First-principles data

GGA-PBEsol gives B2 MgAu a calculated density of 10.65 g/cm3, an average nearest-neighbor distance of 2.819 Å, a unit cell dimension a of 3.255 Å and an average distance from the Mg site to its 8 nearest neighbors of 2.819 Å. When MgAu (Pm-3m) is measured, a = 3.259 Å (CsCl type).
r²SCAN predicts that Ta3N5 [Imm2, orthorhombic] (under biaxial strain of +3% in the (001) plane, other dimensions fixed) has a calculated smallest valence-to-conduction band gap at the same k-point of 1.750 eV.